{"formula": "M-phase (P21/c) ZrO2 (100) film with 6 layers of metal ions and vacuum on both sides", "case": "2×1 cell, bare", "xc": "r²SCAN+rVV10", "remark": "not checked against measurements", "surface stress along the cell's 10.47 Å edge (positive if tensile) [N/m]": 0.70, "surface stress perpendicular to the cell's 10.47 Å edge (positive if tensile) [N/m]": -0.63, "magnitude of the shear surface stress along the cell's 10.47 Å edge [N/m]": 0.00}